Calculated properties

With AM05, we obtain for a (010) slab of Al2Sr3Ge2 (film thickness ~7 Å) a vacuum work function of 2.25 eV. With BEEF-vdW, we obtain for the CuSr2O2ClI(100) surface (I4mm, #107) (9.9 Å thin film) a vacuum work function of 4.68 eV.